Calculated properties

1. BeCdGe2As4 [I-4, no. 82], at T = 300 K: r2SCAN meta-GGA lattice thermal conductivity 14 W m⁻¹ K⁻¹, k_L (no isotope scattering) 15 W m⁻¹ K⁻¹, phonon thermal conductivity κ_ph in grains of size 100 nm 5.4 W m⁻¹ K⁻¹, phonon thermal diffusivity 8.5 mm²/s, isochoric heat capacity Cv 1.68 MJ/(m³ K), anharmonic phonon linewidth as a percentage of phonon frequency (weighted by heat capacity) 0.56
2. AgCoS2 [P63/mmc], at 300 K: r2SCAN meta-GGA lattice thermal conductivity 23 W m⁻¹ K⁻¹, k_L (no isotope scattering) 23 W m⁻¹ K⁻¹, phonon thermal conductivity κ_ph in grains of size 100 nm 14 W m⁻¹ K⁻¹, phonon thermal diffusivity 11 mm²/s, isochoric heat capacity Cv 2.11 MJ/(m³ K), anharmonic phonon linewidth as a percentage of phonon frequency (weighted by heat capacity) 7.1
3. Ba4Mn3ZrO12 [R-3m], at 600 K: r2SCAN+U lattice thermal conductivity 2.9 W m⁻¹ K⁻¹, k_L (no isotope scattering) 2.9 W m⁻¹ K⁻¹, phonon thermal conductivity κ_ph in grains of size 100 nm 2.4 W m⁻¹ K⁻¹, phonon thermal diffusivity 0.99 mm²/s, isochoric heat capacity Cv 2.89 MJ/(m³ K), anharmonic phonon linewidth as a percentage of phonon frequency (weighted by heat capacity) 3.1
4. CdAsP [I212121, no. 24], at T = 600 K: r2SCAN meta-GGA a-axis phonon thermal conductivity κ_ph 2.7 W m⁻¹ K⁻¹, κ_ph ∥ b 1.6 W m⁻¹ K⁻¹, lattice part of the thermal conductivity along c 1.8 W m⁻¹ K⁻¹